First-principles data

Crystal, Symmetry, Case, Functional, Work function [eV]
Al2GaMg2(001) surface, No. 10, slab thickness = 13.8 Å, vdW-DF, 3.97